hybrid DFT (HSE06) predicts that Ti5Zn4Al (space group P4/mmm) (remark: doubtful: it includes the strain energy of another functional's geometry) has a formation energy per atom of -0.29 eV per atom.

DFT (PBEsol) predicts that YLuF6 (space group Fm-3m) has a formation energy per atom of -4.06 eV per atom.

DFT (PBEsol) gives KAgReBr3Cl3 (space group P1) a formation energy per atom of -0.83 eV per atom.

PET-OMAD-S+D3(BJ) (machine-learned potential) gives K3RbCd2Cl4Br4 (space group Amm2) a formation energy per atom of -1.65 eV per atom.